First-principles data

Formula  Symmetry  Functional  Result
SnCo2Y2C  Immm, no. 71  DFT (r2SCAN)  crystallographic density Dx 6.52 g/cc; cohesive energy 5.15 eV atom⁻¹; electronic DOS g(EF) 0.62 per eV per atom
Rh4Te  P4/nmm  DFT-PBE  mean atomic volume 16.1 Å³ per atom
GaCa  Cmcm, no. 63  DFT (r2SCAN)  formation energy from the elements -0.54 eV atom⁻¹
europium oxyiodide  P4/nmm, no. 129  DFT (r2SCAN)  formation energy from the elements -2.48 eV atom⁻¹
AlKTe2  I4/mcm, no. 140  HSEsol  mean atomic volume 31.3 Å³ per atom
LiAlSiS4  I-4  hybrid DFT (HSE06)  magnetic moment per atom 0.00 Bohr magnetons per atom
bismuth ferrite  P213, no. 198  r²SCAN+U  formation energy from the elements -1.41 eV atom⁻¹
SnNb3Ti4  Im-3m, no. 229  DFT-PBE  magnetic moment per atom 0.00 Bohr magnetons per atom
2H-TaLiS2  P63/mmc, no. 194  DFT (r2SCAN)  crystallographic density Dx 6.65 g/cc; ΔE vs. competing phases 40 meV atom⁻¹; cohesive energy 5.27 eV atom⁻¹
Fe2SbAs  Pmmn  DFT (r2SCAN)  mean atomic volume 16.6 Å³ per atom
Pt2NiFe2  Imm2, no. 44  DFT (r2SCAN)  max. atomic moment 3.32 Bohr magnetons; magnetic polarization J 1.39 T; abs((N_↑ − N_↓)/(N_↑ + N_↓)) at EF 58 %; min(E_non-FM) − EFM 11.3 meV per magnetic atom
Mo3VTlS8  P-6m2, no. 187  r²SCAN+rVV10  mean atomic volume 21.8 Å³ per atom
Dy2GeTe  R-3m, no. 166  DFT-PBE  crystallographic density Dx 7.91 g/cc; ΔE vs. competing phases -95 meV atom⁻¹; electronic DOS g(EF) 0.15 per eV per atom
Be2Mn  P63/mmc, no. 194  DFT (r2SCAN)  mean atomic volume 9.3 Å³ per atom
AuHgSF  C2/c, no. 15  hybrid DFT (HSE06)  calculated direct gap Eg^dir 1.68 eV
KZn4As3  P4/mmm  DFT (r2SCAN)  crystallographic density Dx 5.01 g/cc; ΔE vs. competing phases -8 meV atom⁻¹; cohesive energy 2.30 eV atom⁻¹